{"compound": "SrHfZrIr2", "space_group": "I-4m2", "method": "r2SCAN meta-GGA", "permittivity at 633 nm (ε1)": 5.0, "permittivity at 633 nm (ε2)": 15}